Computed values

According to rev-vdW-DF2, the dissociation of adsorbed CH3OH to adsorbed CH3 and OH on the Ru(0001) surface with C2H5 preadsorbed at a coverage of 5.9 nm⁻² (supercell area of 1.02 nm²) (remark: this method missed its lab check on clean surfaces' barriers; the program warned about an electronic state; a lower path, on which other bonds change too, may exist) has an ETS − EIS, with the adsorbed reactant as initial state of 2.22 eV, an activation energy of the reverse reaction from the separately adsorbed products of 2.33 eV and an ETS − E(gas-phase reactant) of 1.90 eV.
At the RPBE//rev-vdW-DF2 level, the reaction Ir(EtCp)(cod)* → Ir(cyclo[C(CHCH3)CHCHCHCH])(cod)* + H* on Ir(211) precovered with 7.7 O per nm² (1.82 nm² cell, cod: 1,5-cyclooctadiene) shows an ETS − EIS, with the adsorbed reactant as initial state of 1.29 eV.
According to optB88-vdW//rev-vdW-DF2, Rh(CF3C(O)CC(CF3)O)(CO)2(ads) → Rh(CO)2(ads) + CF3C(O)CC(CF3)O(ads) on Rh(211) (remark: the same calculation in rev-vdW-DF2 missed its lab check; the barrier may be too low, as DFT didn't follow the whole path) has an ETS − EIS, with the adsorbed reactant as initial state of 0.81 eV.
At the r2SCAN+rVV10//rev-vdW-DF2 level, the reaction Mo((CH3)3CN)2Cl2* → Mo((CH3)3CN)2Cl* + Cl* on Mo(110) precovered with 14.3 Al per nm² (supercell area of 1.75 nm²) (remark: the same calculation in rev-vdW-DF2 missed its lab check on clean surfaces' barriers; an adsorbed state may be short-lived; it may split as it lands) shows an ETS − EIS, with the adsorbed reactant as initial state of 0.05 eV.